DFT results

Task: estimate the PET-OMat-S (machine-learned potential) result for the (010) surface of InGaAl2N4 in C2/m (6.0 Å film).
Answer: surface energy 1.72 J/m²

Q: What does BEEF-vdW give for Ni12Zn3Ge in No. 229 (remark: doubtful: it includes the strain energy of another functional's geometry)?
A: The formation energy is -0.13 eV per atom.

Task: estimate the GGA-PBEsol result for a Sb substitutional on S (Sb(S)) in B3 BeS (1/27 substitution) (remark: doubtful: the moment doesn't fit the electron count, so bands are partly filled on this k-mesh).
Answer: net spin moment of the cell 0.778 μB and largest spin moment on one atom 0.148 μB

Q: What does TPSS give for Pd3Ge in I4/mcm?
A: The density of states within about 0.4 eV of the Fermi level is 0.336 states/eV per atom.

Task: estimate the HSE result for the (100) surface of La2NiGaSi2 in Imm2 (6.2 Å film).
Answer: density of states within about 0.2 eV of the Fermi level 0.599 states/eV per atom

Q: What does DFT-LDA give for Y3AlN in No. 63 (remark: doubtful: it includes the strain energy of another functional's geometry)?
A: The formation energy is -1.03 eV per atom.

Q: What does r²SCAN+D3(BJ) give for a 2D sheet of ordered Zr0.75Ti0.25Te2 in No. 166 (thickness of 2 layers)?
A: The work function is 5.03 eV.

Task: estimate the LC-ωPBE result for a neutral F vacancy in CaCrF6 in R-3 (32-atom cell) (remark: doubtful).
Answer: calculated widest gap near the Fermi level 6.890 eV